Simulation summary

Q: What does HSE06 hybrid DFT give for a (100) slab of Rb2NbO3F (around 10 angstroms thick, outermost rubidium swapped out for potassium)?
A: The electron affinity χ is 2.9 eV.

Task: estimate the optPBE-vdW result for Hf substituting for Ti (14-fold site) in Ti3Co4Zn (R-3m) (1 in 12).
Answer: DOS near E_F (about ±0.4 eV) 0.733 states/eV per atom, degree of spin polarisation around E_F 26.48 %, cell spin magnetic moment 7.619 μB and maximum local spin moment 0.714 μB

Task: estimate the B1WC result for monoclinic CsNa2TaSe3S (Cm).
Answer: theoretical E_g 3.0 eV

Task: estimate the r2SCAN meta-GGA result for rhodium replacing titanium (Rh_Ti) (8-fold site) in hexagonal intermetallic Ti5Sn3 (P6_3/mcm) (substituted fraction x = 1/20).
Answer: DOS near E_F (about ±0.4 eV) 0.873 states/eV per atom

Task: estimate the HSE06 hybrid DFT result for Hg2NCl (P63/mmc).
Answer: mean atomic volume 27 Å3/atom

Task: estimate the r²SCAN+D4 result for I substituting for S in AlPSSe3 (P1) (1 in 8).
Answer: cell spin magnetic moment 1 μB and maximum local spin moment 0.248 μB

Q: What does PET-OMAD-S (machine-learned potential) give for yttrium replacing platinum (Y_Pt) (site 2 of 3) in tetragonal Pt3Al (P4/mbm) (substituted fraction x = 1/24)?
A: The substitution energy E_sub is -1.2 eV.

Q: What does BEEF-vdW give for the (0 1 0) surface of orthorhombic molybdenum carbide Mo2C (Pnnm) (13.0 Å slab)?
A: The DOS near E_F (about ±0.2 eV) is 0.674 states/eV per atom.

Q: What does GGA-PBEsol give for V3B3C (Cmcm)?
A: The θ_D^el is 1035 K.

Q: What does PBEsol+DMFT give for D03 Fe3Si?
A: The largest screened d-shell local moment in the paramagnetic phase is 2.302 μB and the largest equal-time local magnetic moment of any d shell is 2.578 μB.

Q: What does r2SCAN meta-GGA give for oxygen replacing boron (O_B) in tetragonal calcium platinum boride CaPt3B (P4mm) (substituted fraction x = 1/8) (remark: doubtful)?
A: The substitution energy E_sub is 1.0 eV.

Q: What does GGA-PBEsol give for cubic TiAl3?
A: The DOS near E_F (about ±0.4 eV) is 0.555 states/eV per atom.

Q: What does HSE06 hybrid DFT give for the (0001) surface of hexagonal intermetallic MgAg3 (P6_3/mmc) (9.5 Å slab) (remark: doubtful: it includes the strain energy of another functional's geometry)?
A: The surface energy is 0.8 J/m^2.

Task: estimate the rVV10 result for monoclinic W2V2S7Se (Cm) (remark: doubtful: it relaxed to a cell whose proportions differ from the given one's by over 8%).
Answer: DOS near E_F (about ±0.4 eV) 0.284 states/eV per atom, degree of spin polarisation around E_F -36.63 % and maximum local spin moment 0.766 μB

Task: estimate the r2SCAN meta-GGA result for a neutral vacancy on the aluminum sublattice (V_Al) (site 4 of 5) in tetragonal intermetallic ZnGa3Al12 (P4/mmm) (periodic cell with 32 atoms).
Answer: average nearest-neighbor outward relaxation at the defect site -0.076 Å and maximum host-atom displacement 0.168 Å

Task: estimate the rVV10 result for thallium replacing silicon (Tl_Si) in trigonal InSiTe3 (P-31m) (doped with 25% thallium) (remark: doubtful).
Answer: cell spin magnetic moment 0.373 μB and maximum local spin moment 0.031 μB

Q: What does r²SCAN+rVV10 give for the (1 0 0) surface of β-BiFeO3 (11.1 Å slab) (remark: not the ground state)?
A: The electron affinity χ is 4.8 eV.

Task: estimate the vdW-DF-C09 result for Ag substituting for Ti (site 1 of 2) in hexagonal BaTiO3 (P63/mmc) (1 in 6).
Answer: cell spin magnetic moment 1 μB and maximum local spin moment 0.319 μB

Task: estimate the r2SCAN meta-GGA result for a (110) film of MnFeAl2 (about 8 Å thick, with V for the outermost Al) (remark: doubtful).
Answer: DOS near E_F (about ±0.2 eV) 0.571 states/eV per atom, degree of spin polarisation around E_F -38.69 % and maximum local spin moment 3.733 μB

Task: estimate the OFR2 result for tetragonal CeTeCl (P4/nmm).
Answer: net magnetization 0.3 μB/atom

Q: What does PET-OMat-S (machine-learned potential) give for the (11-20) surface of rhombohedral vanadium zinc nitride V2ZnN (R-3m) (8.6 Å slab)?
A: The surface energy is 2.1 J/m^2.

Task: estimate the GGA-PBEsol result for a neutral vacancy on the palladium sublattice (V_Pd) (10-fold site) in a sheet of palladium tin telluride Pd5SnTe2 (32-atom supercell, referenced to the pure elements).
Answer: formation energy 1.3 eV

Q: What does mBEEF give for scandium replacing zirconium (Sc_Zr) in orthorhombic zirconium tantalum carbide ZrTa3C4 (Pmmm) (substituted fraction x = 1/4) (remark: doubtful: it includes the strain energy of another functional's geometry)?
A: The substitution energy E_sub is -0.1 eV.

Q: What does r²SCAN+SOC give for the (1 0 0) surface of tetragonal NpCuPO (P4/nmm) (3.7 Å slab)?
A: The E_vac − E_F is 4.2 eV.